compound  space group  system  method  remark  result
Pb3Si2C3  -  As substituting for Pb (next to 1 C) in a sheet, 8.33% As  PBE  -  D(E) averaged from about 0.4 eV below to about 0.4 eV above EF 0.209 states/eV per atom
ordered In0.5Ga0.5AlO3  R3, #146  neutral antisite In on the Ga sublattice, 40-atom supercell  HSE06@PBE  -  calculated widest band gap in the vicinity of the Fermi level 4.410 eV; calculated HOMO-LUMO gap 4.410 eV
GePd2Si3W3  Fmm2, #42  -  PET-MAD-S 1.6 (machine-learned potential)  doubtful: it relaxed to a cell whose proportions differ from the given one's by over 8%  G_Hill 47.37 GPa; isotropic Young's modulus in the Voigt–Reuss–Hill (VRH) scheme 132.0 GPa; highest zone-center phonon frequency of the computed cell 320.9 cm^-1; enthalpy of mixing ΔH_mix from the I4mm end members WGeSi and WPdSi 127.5 meV atom⁻¹
(110)-oriented InN3ScY surface  I4mm, #107  7.0 Å thick layer  r2SCAN+rVV10  -  surface energy per unit area 1.24 J/m^2
MgZn5O6  P31m  (10-10) surface, 4.9 Å film  PBE+D3(BJ)  -  calculated minimum direct energy gap 1.901 eV
ordered Ba0.5Sr0.5TiO3  Cm, #8  -  MACE-MPA-0 (machine-learned potential)  -  formation enthalpy -3.26 eV/atom
CdGe2Li2Si  R3m, #160  -  PET-OMat-S (machine-learned potential)  -  bulk modulus 46 GPa
ordered SnS0.5Se0.5  R-3m, #166  -  MS2  doubtful: it includes the strain energy of another functional's geometry  formation enthalpy -0.39 eV/atom
zinc-blende InSb  F-43m  (110) surface, 6.9 Å film  r2SCAN  -  average distance from each atom to its closest neighbor 2.835 Å; geometric slab thickness excluding atomic radii 5.181 Å; minimum nearest-neighbour distance 2.823 Å
Cl6Cs2InLi  Fm-3m, #225  -  PBEsol  -  crystallographic density Dx 3.732 g/cm³; average distance from each atom to its closest neighbor 2.748 Å; cell parameter a 10.22 Å; average distance between Cs and its 12 nearest neighbours 3.614 Å
Ba2MnSb4Ti  I-4m2, #119  -  PBE  doubtful  net spin moment 0.38 μB/atom
Be6SeTe5  Cm, #8  -  GFN1-xTB (tight binding)  -  average volume per atom 20.7 Å^3/atom
(010)-oriented Si2TaTi surface  Cmmm, #65  11.1 Å thick layer  LDA  -  calculated band-gap energy 0.00 eV
delta-MoN  P63mc, #186  neutral H at an interstitial site, in the nitrogen-rich limit, using a cell of 32 atoms  r2SCAN  doubtful: it includes the strain energy of another functional's geometry  energy of formation 2.26 eV
ordered GeTe0.5Se0.5  Pmc21, #26  ultrathin sheet, 2-layer-thick film  vdW-DF-cx  doubtful: the cells may differ in a second way, such as a distortion that only some of them made, so their differences needn't come from the stated change  CBM effective mass 0.16 mₑ
Cl6NiRb2Zn  P-3, #147  Ba substituting for Rb, 1/6 substitution  HSE06  -  calculated widest band gap in the vicinity of the Fermi level 2.849 eV; calculated HOMO-LUMO gap 0.177 eV; total spin moment ms of the cell 5 Bohr magnetons; maximum spin magnetic moment on a single atom 1.407 Bohr magnetons